DFT results

With r²SCAN+rVV10, we obtain for a surface Pd atom (bonded to H and 9 Pd, and to As of the adsorbate; 0.1 Å above the adsorbate-free surface's top heavy atom) beside reacted AsH3 (split into As (on Pd) and 3 × H (on Pd)) on adsorbate-free Pd(111) (at a coverage of 0.95/nm²) (remark: other products may be lower) a bonded Pd–H distance of 1.84 angstrom, a smallest bonded Pd–Pd distance of 2.76 angstrom, a longest Pd–Pd bond length of 2.83 angstrom and a substrate–adsorbate bond distance d(Pd–As) of 2.35 angstrom.